DFT results

1. C$_2$O$_7$Ti$_2$ (space group #2): r2SCAN meta-GGA electronic part of the relative permittivity (ε$_{el}$) 4.58
2. CaAl2O4 (space group P21/c): HSE06 hybrid DFT electronic part of the relative permittivity (ε$_{el}$) 2.71, lowest optical phonon frequency at Γ 68 cm⁻¹, highest zone-centre vibrational frequency including the LO shift 937 cm⁻¹, inverse effective dielectric constant (1/ε$_∞$ − 1/ε_0) 0.272
3. ClScTe (space group #12): r2SCAN meta-GGA electronic part of the relative permittivity (ε$_{el}$) 6.01
4. Bi$_2$Se$_4$Sn (space group #12): r2SCAN meta-GGA electronic part of the relative permittivity (ε$_{el}$) 19.40